Calculated properties

formula & symmetry & case & theory & remark & result \\
\hline
polar orthorhombic (Pca21) ZrO2 with B on 12.5% of the cation sites and compensating vacancies on 3.12% of the O sites & - & stress-free, one quasi-random Zr28B4O62 cell, lowest unconstrained path found for polarization reversal in 32 formula units & HSE06 on r2SCAN+rVV10 geometries & not checked against measurements; the polar phase is strongly distorted; the saddle is unconfirmed & switching barrier E_b 62.3 meV per formula unit \\
one adsorbed aluminum atom on the (110) surface of Al & - & - & transition-state theory on r2SCAN+rVV10 & this method missed its lab check on barriers & per-path rate constant for hopping in the direction with the second-lowest barrier at 25 °C 8.5e-05 s⁻¹; per-path rate constant for hopping in the direction with the second-lowest barrier at 100 °C 0.19 s⁻¹; per-path rate constant for hopping in the direction with the second-lowest barrier at 250 °C 1300 s⁻¹; per-path rate constant for hopping in the direction with the second-lowest barrier at 400 °C 170000 s⁻¹ \\
Eu-doped monoclinic HfO2 (P21/c) with Eu on 12.5% of cation sites and charge-compensating vacancies on 3.12% of O sites & - & no applied stress, one SQS realization with cell contents Hf28Eu4O62 & LDA & not checked against measurements; 4f levels left out & theoretical band gap E_g (counting any defect levels) 3.70 eV \\
gaseous SnHEt2⁻ & - & singlet, anion of: diethylhydridotin & ωB97X-D3(BJ) & - & ZPE correction 3.651 eV \\
unsupported (101) nanosheet comprising 8 cationic layers of orthorhombic Pca21-Hf0.5Zr0.5O2 & - & polar axis c, Hf and Zr in alternate planes, at -3% biaxial strain, with 1 × (OH⁻ added on the positive face and H⁺ added on the negative face) per 35 Å² cell & PBEsol on r2SCAN+rVV10 geometries & not checked against measurements; sensitive to the arrangement of H & vacuum level offset ΔE_vac (positive polar face minus negative polar face) -0.02 eV \\
O vacancy holding one H in amorphous In-Zn oxide (In:Zn = 1:3) & - & mean over 3 sites with 4 Zn around the site, Fermi level at the conduction band minimum, against ½O2 and ½H2 & HSE06 & a learned potential made the glass; not checked against measurements; some of its traps are shallow in r2SCAN, and may ionise in a larger cell & formation energy in charge state -1 4.76 eV \\
W(110)/m-HfO2(010)/W(110) stack with 5.6 extra O atoms per nm² & - & O atom (bonded to 2 Hf at 2.09 to 2.21 Å and 2 W at 2.17 to 2.23 Å; 1.8 Å into the monoclinic HfO2(010) from the electrode's outer plane) in a stack & PBEsol ΔSCF on r2SCAN geometries & atoms' shifts narrowly missed their lab check; one small model of the interface; the shift's zero is unsure by a few tenths of an eV & core-level shift (CLS) of O 1s from its mean binding energy in (010)-oriented monoclinic HfO2 between 3 and 5.5 Å from the metal 0.03 eV; initial-state (IS) core-level shift ΔE_IS of O 1s, with the mean binding energy 3 to 5.5 Å away from the metal in monoclinic HfO2(010) taken as zero 0.61 eV; O 1s binding-energy shift due to final-state screening, relative to the mean line in the monoclinic HfO2(010) at distances of 3 to 5.5 Å from the metal -0.58 eV \\
amorphous InZnO_x (In/Zn = 1/1) & - & O atom (bonded to 2 In and 1 Zn; 3.24 Å from the defect) at interstitial H (charge +1; as a hydroxyl; nearest metals Zn at 2.4 Å, In at 2.5 Å, Zn at 2.6 Å, In at 2.7 Å and Zn at 2.7 Å) & HSE06 on r2SCAN geometries & such values missed their lab check; a learned potential made the glass; includes a lasting rearrangement of the glass & ¹⁷O QCC (C_Q) 4.53 MHz \\
the gas-phase reaction Ru(CH2CHCHCH2)(PhEt) → Ru(CH2CHCHCH2) + PhEt & - & PhEt: ethylbenzene & CCSD(T)//PBE0-D3(BJ) & not checked against measurements & heat of reaction, ΔH, at 298 K 338.0 kJ/mol \\
dissociative electron attachment to gas-phase Ir(NO) giving Ir⁻ + NO & - & - & PBE0-D3(BJ)//ωB97X-D3(BJ) & not checked against measurements; includes a large, rough spin-orbit shift & 0 K thermochemical threshold energy 1.25 eV \\
amorphous oxide with a metal composition of In:Ga:Zn = 1:2:1 & - & O atom (neighbours Zn at 1.90 Å (which has 4 O), In at 2.15 Å (5 O), In at 2.16 Å (6 O); 5.32 Å from the defect) at an O vacancy holding one H (charge 0; as H on metal; the missing O was bonded to 1 In and 2 Ga; nearest metals Ga at 1.9 Å, Ga at 1.9 Å, Zn at 3.0 Å, Ga at 3.1 Å and Ga at 3.2 Å) & r2SCAN & a learned potential made the glass; this form is never the stable one in HSE06 & s-channel spin population in the atom's projector augmented-wave sphere 0.008 electrons; l = 1 projected spin population in the atom's PAW augmentation sphere 0.048 electrons \\
amorphous InGaO_x (In/Ga = 1/1) & - & O atom (bonded to 2 In and 1 Ga; 3.10 Å from the defect) at interstitial H (charge -1; as H on metal; nearest metals In at 1.8 Å, Ga at 2.3 Å, Ga at 2.9 Å, In at 3.0 Å and Ga at 3.2 Å) & HSE06 on r2SCAN geometries & such values missed their lab check; a learned potential made the glass; usually not the lowest form at this charge & ¹⁷O QCC (C_Q) 5.00 MHz \\
wurtzite-structure Ga0.75Sc0.25N with 12.5% of its cation sites occupied by Lu & - & no applied stress, one SQS realization with cell contents Ga30Sc12Lu6N48 & r2SCAN & not checked against measurements & cell parameter a 3.351 Å; c-axis lattice parameter 5.200 Å \\
lead zirconate titanate 50/50 & R3m, #160 & N_O center, at the 9b position, nearest neighbors 1 Zr, 1 Ti and 1 Pb, mean distance 2.19 Å, under the growth conditions that minimize its formation energy, μ_N = -1.03 eV and μ_O = -2.49 eV referenced to the elements & r2SCAN with HSE06 band edges & not checked against measurements & E_form at the VBM (q = +4) -1.37 eV; E_form at the VBM (q = +3) -0.08 eV; E_form at the VBM (q = +2) 1.11 eV; E_form at the VBM (q = +1) 2.81 eV; E_form at the VBM (q = 0) 3.68 eV; E_form at the VBM (q = -1) 4.72 eV \\
indium monoarsenide & - & Zr_In center, N_defect = 1e20 cm^-3, charge state +1, free-carrier scattering omitted & PBEsol (partly with r2SCAN force constants) + T-matrix and Boltzmann transport & the same calculation in r2SCAN missed its lab check on dopants that give free carriers; the defect's scattering is probably a little low; the host's gap nearly or wholly closes in this functional & κ_L (300 K, boundary MFP 20 nm) 2.54 W/(m·K); κ_L (300 K, boundary MFP 100 nm) 4.71 W/(m·K); κ_L (300 K, boundary MFP 1000 nm) 8.12 W/(m·K) \\
CH3NHCH2(a) → CH3NHCH(a) + H(a) on the Si-terminated (111) face of CoSi2 & - & - & harmonic transition-state theory on optB88-vdW//rev-vdW-DF2 & the same calculation in rev-vdW-DF2 missed its lab check on barriers & decadic logarithm of the forward rate coefficient in s⁻¹ at 200 °C 9.3; decadic logarithm of the forward rate coefficient in s⁻¹ at 300 °C 10.1; decadic logarithm of the forward rate coefficient in s⁻¹ at 400 °C 10.7; log10(k_rev/s⁻¹) at 300 °C, per site at unit coverages 10.3 \\